Computed values

According to r²SCAN, TaNbMo2 in Pmmm (-3% biaxial strain in the (010) plane, other dimensions held) (remark: without LO-TO splitting) has a top optical phonon of 282 cm-1. At the EAM (force field) level, Fe₆PtPdAg₂ in P4mm, No. 99 (remark: doubtful: it relaxed to a cell whose proportions differ from the given one's by over 8%; without LO-TO splitting) shows a top optical phonon of 275 cm-1.